Computed values

ScHfTe4 [P2/m, #10], Nb_{Hf} defect, 1 out of 4 | optB88-vdW (remark: doubtful: it includes the strain energy of another functional's geometry) | energy of substitution: 1.29 eV
Ag3BiSe4 [C2/m, #12], S_{Se} defect (next to 4 Ag and 2 Bi), 1 out of 16 | mBEEF (remark: doubtful: it includes the strain energy of another functional's geometry) | energy of substitution: 0.11 eV
LaY2In3 [P4/mmm, #123], Ge_{In} defect (14-fold site), 1 out of 12 | BEEF-vdW (remark: doubtful: it includes the strain energy of another functional's geometry) | energy of substitution: -0.03 eV
BaAgAuS2 [C2/m, #12], Cu_{Au} defect, 1 out of 6 | PET-OMat-S (machine-learned potential) | energy of substitution: -0.12 eV
wolframite-type scandium tantalate [P2/c, #13], Hf_{Ta} defect, 1 out of 4 | DFT (PBEsol) | energy of substitution: 1.26 eV
Y2C3N6 [C2/m], Mn substituting for Y, 1 in 6 | AM05 (remark: doubtful: it includes the strain energy of another functional's geometry) | energy of substitution: 6.44 eV
BaPt2P [I4_1/amd, #141], Se_{P} defect, 1 out of 8 | DFT (r2SCAN) | energy of substitution: 0.12 eV
monoclinic indium vanadate [C2/m, #12], Ag_{In} defect (site 2 of 2), 1 out of 4 | hybrid DFT (HSE06) | energy of substitution: 6.01 eV
Zr5Ga4 [P63/mcm], Hg substituting for Ga (8-fold site), 1 in 16 | SevenNet-0 (machine-learned potential) | energy of substitution: 1.26 eV
zinc gallate spinel, Se_{Zn} defect, 1 out of 4 | hybrid DFT (HSE06) | energy of substitution: 5.56 eV
CaNi6As4 [P-6m2, #187], Cu_{Ni} defect (11-fold site), 1 out of 18 | DFT (r2SCAN) | energy of substitution: 0.55 eV
SrCuPtGe2 [I-4m2, #119], Si_{Ge} defect, 1 out of 10 | BEEF-vdW | energy of substitution: -0.18 eV